DFT (r2SCAN) gives Ba2CaAmO6 [P21/c] a field gradient Vzz (Ba) of -6.25 ×10²¹ V/m², a field gradient's asymmetry (Ba) of 0.06, a quadrupole coupling size (Ba) of 35.7 MHz, a highest NQR line (Ba) of 17.8 MHz, a field gradient Vzz (Ca) of 0.73 ×10²¹ V/m² and a field gradient's asymmetry (Ca) of 0.93.
r2SCAN+U+rVV10 gives cubic SnMn3Rb4Cl12 [Im-3m] a distance to the next valence band of its spin of 0.74 eV.
DFT (r2SCAN) gives Sc4TeSe2 [Cmcm] a volume of 22.2 Å³ per atom.
DFT (r2SCAN) predicts that orthorhombic FeNbGe [Pnma] has a states at the Fermi level of 0.47 per eV per atom.
r2SCAN+rVV10 predicts that the 121Sb Mössbauer resonance in monoclinic SnLa6Sb5 [C2/m] has a mean isomer shift against InSb of 0.92 mm/s.
DFT (r2SCAN) predicts that EuAl2Ge [Pnma] has a mean Bader basin volume (Eu) of 20.7 Å³, a mean Bader basin volume (Al) of 16.4 Å³ and a mean Bader basin volume (Ge) of 32.8 Å³.
r2SCAN+U+rVV10 gives triclinic FeCO7S [P-1] a calculated band gap of 1.36 eV.
DFT (r2SCAN) predicts that hexagonal In9Fe2Sr [P6/mmm] has a field gradient Vzz (Sr) of -1.13 ×10²¹ V/m², a field gradient's asymmetry (Sr) of 0.15, a quadrupole coupling size (Sr) of 8.33 MHz, a highest NQR line (Sr) of 1.39 MHz, a field gradient Vzz (Fe) of 4.53 ×10²¹ V/m² and a field gradient's asymmetry (Fe) of 0.17.
GW (G0W0 from r2SCAN) gives double perovskite ReBa2LiO6 [Fm-3m] a calculated band gap of 3.67 eV.
DFT (r2SCAN) predicts that orthorhombic V2CaBaO7 [Pnma] has a bulk over shear modulus of 2.35, a longitudinal sound speed of 4.70 km/s, a transverse sound speed of 2.45 km/s, a mean sound speed of 2.74 km/s, a Debye temperature of 330 K and a minimum lattice thermal conductivity of 0.87 W/(m K).
DFT (r2SCAN) gives rhombohedral YbKS2 [R-3m] a permittivity at 633 nm (ε1) of 3.7 and a permittivity at 633 nm (ε2) of 0.95.
hybrid DFT (HSE06) predicts that C2H3Cd2N3O5S [C2/c] has a calculated least direct gap of 5.40 eV and a calculated band gap with spin-orbit coupling of 5.40 eV.
r2SCAN+rVV10 predicts that K2PbSnBr6 [R3] has a mean Bader charge (K) of 0.86 e, a mean Bader charge (Pb) of 1.20 e, a mean Bader charge (Sn) of 1.22 e and a mean Bader charge (Br) of -0.69 e.
r2SCAN with spin–orbit coupling predicts that infinite-layer FeSrO2 has an orbital moments (spins along c, Fe) of 0.011 μB and an orbital moments (spins along a, Fe) of 0.042 μB.
DFT (r2SCAN) predicts that AgAuF7 [Pnma] has an electron effective mass of 3.30 electron masses.
r2SCAN+U predicts that RbFeTeO6 [P312] has an energy above hull of 69 meV/atom, a density of 4.29 g/cm³ and a formation energy with spin-orbit coupling of -1.299 eV/atom.
r2SCAN+rVV10 gives La3GaN [Pm-3m] a plasma frequency of 3.40 eV, a rms Fermi velocity of 5.07 ×10⁵ m/s and a resistivity times mean free path of 21.7 ×10⁻¹⁶ Ω m².
r2SCAN+rVV10 shifted to the HSE06 gap predicts that MgCdTe2 [Cm] has a refractive index at 589 nm (at 4° from a) of 2.68, a refractive index at 589 nm (nearly perpendicular to the ab plane) of 2.69 and a refractive index at 589 nm (along b) of 2.70.
DFT (r2SCAN) predicts that Sr2IrIn2 [C2/m] has an interband ε2 (3 eV) of 7.7 and an interband ε2 (5 eV) of 3.6.
DFT (r2SCAN) predicts that CsCl-type RhMg has a mean Bader basin volume (Mg) of 5.1 Å³ and a mean Bader basin volume (Rh) of 24.4 Å³.
r2SCAN+rVV10 predicts that C8H9NS [P21/c] has an electrons per atom (filled shells, S 3p) of 4.4 and a band centre from the valence band top (filled shells, S 3p) of -1.30 eV.
r2SCAN+rVV10 predicts that monoclinic NpPbK2S4 [P2/m] has a field gradient Vzz (Pb) of 3.53 ×10²¹ V/m² and a field gradient's asymmetry (Pb) of 0.10.
DFT (r2SCAN) predicts that hexagonal Pd6WV [P-6m2] has a nearest neighbours (Pd–Pd) of 2.68 Å, a nearest neighbours (V–Pd) of 2.74 Å and a nearest neighbours (W–Pd) of 2.74 Å.
DFT (r2SCAN) gives monoclinic SnGa2Ag2 [C2/m] a mean Bader charge (Ag) of -0.20 e, a mean Bader charge (Ga) of 0.12 e and a mean Bader charge (Sn) of 0.18 e.
DFT (r2SCAN) predicts that monoclinic Zn2Au8Sc [C2/m] has a states at Fermi level with spin-orbit coupling of 0.22 per eV per atom.
DFT (r2SCAN) predicts that NiRhSn4 [I4/mcm] has a colour CIELAB (L*) of 78, a colour CIELAB (a*) of 1, a colour CIELAB (b*) of 1 and a colour CIELAB (C*) of 2.
r2SCAN+rVV10 gives orthorhombic dicesium trisulfide (Cs2S3) [Cmc21] a bulk over shear modulus of 2.13, a longitudinal sound speed of 2.64 km/s, a transverse sound speed of 1.42 km/s, a mean sound speed of 1.58 km/s, a Debye temperature of 147 K and a minimum lattice thermal conductivity of 0.29 W/(m K).
DFT (r2SCAN) gives trigonal silver chromium diselenide (AgCrSe2) [P-3m1] a mean spins with what they induce (Cr) of 3 μB.
hybrid DFT (HSE06) predicts that monoclinic C7H5MnNO5 [P21/c] has a calculated band gap of 3.31 eV.
r2SCAN+rVV10 gives monoclinic UMgRb2Te4 [P2/m] a plasma frequency of 1.13 eV, a rms Fermi velocity of 2.56 ×10⁵ m/s, a resistivity times mean free path of 126 ×10⁻¹⁶ Ω m², a lowest plasma frequency of 0.14 eV, a highest plasma frequency of 1.88 eV and a resistivity times mean free path along best axis of 53.5 ×10⁻¹⁶ Ω m².
hybrid DFT (HSE06) gives tetragonal Cr8Ga3CuSe16 [P-4m2] a calculated band gap of 0.00 eV.
DFT (r2SCAN) gives the 99Ru Mössbauer resonance in rhombohedral RuYF6 [R-3] an isomer shift against Ru metal (Ru) of -0.78 mm/s, a quadrupole coupling (Ru) of 1.61 mm/s, a field gradient Vzz (Ru) of 20.7 ×10²¹ V/m² and a field gradient's asymmetry (Ru) of 0.00.